Compound	System	Theory	Remark	²⁷Al nuclear quadrupole coupling constant (NQCC) [MHz]	Spin-up minus spin-down electron count in the atom's Voronoi cell [electrons]
α-Al2O3	defect pair of a C dopant on an Al site and a C dopant on an O site (CAl–CO), charge 0, spin 1/2, about C1 symmetry, nucleus: Al with 5 O at 1.84 to 2.00 Å and 1 C at 2.06 Å, 2.06 Å from the atom with the most spin	r²SCAN on HSE06 geometries	-	-2.69	0.042
wurtzite AlN	defect pair of a C dopant on a N site and a Li dopant on an Al site (CN–LiAl), charge 0, spin 1/2, about Cs symmetry, nucleus: Al with 4 N at 1.86 to 2.04 Å, 3.21 Å from the atom with the most spin, mean of 2 alike	PBEsol on HSE06 geometries	this charge is never the stable one	7.63	0.017